Computed values

| compound | symmetry | functional | remark | net spin moment [μ_B/atom] |
|---|---|---|---|---|
| Cd4Al6Te13 | I-43m | HSE06+D3 | - | 0.00 |
| Ga₄GeSb₂Te | I4̄2m | r2SCAN+rVV10 | - | 0.00 |
| V₆Rh₂₈Cd₇Zn₁₈Si | Cm | DFT-r2SCAN | - | 0.00 |
| ErY₂CuO₆ | C2/m | DFT-r2SCAN | 4f moments left out | 0.00 |
| ZrAl₄C₄ | P3̄m1 | HSEsol | - | 0.00 |
| RbZn₇Sc₁₅HfO₃₂ | Cm | r2SCANh | - | 0.00 |
| spinel Ag₂MoO₄ | - | r2SCAN+rVV10 | - | 0.00 |
| MgCr₂O₄ | Fd3̄m | DFT-r2SCAN | - | 0.00 |
| Ni₂Ir₅Pt₂ | P3̄m1 | DFT-r2SCAN | - | 0.00 |
| cubic BaTiO₃ | - | DFT-HSE06 | - | 0.00 |
| TiClF₃ | I4₁/a | DFT-r2SCAN | - | 0.00 |
| Ca₃AgCdAs₂Te₂ | R3m | DFT-r2SCAN | - | 0.00 |